cubic Nb6FeRu in #200; PET-OMat-S (machine-learned potential); G_VRH 71.96 GPa; Hill-averaged Young's modulus 192.4 GPa; elastic constant C11 349.4 GPa; elastic constant C12 119.8 GPa; elastic constant C44 52.14 GPa; Hill-averaged Poisson ratio 0.337
Eu2CuAu3Pb4 in C222; r2SCAN (remark: doubtful: it includes the strain energy of another functional's geometry); formation energy per atom -0.3 eV per atom
hexagonal PtZn2Ge in #194, -3% (0001) biaxial strain; PBEsol; V/N 15 A^3/atom
orthorhombic Y4AsP2Sb in #74, ordering with Imma symmetry, 46% of pairs unlike; PBEsol; V/N 24 A^3/atom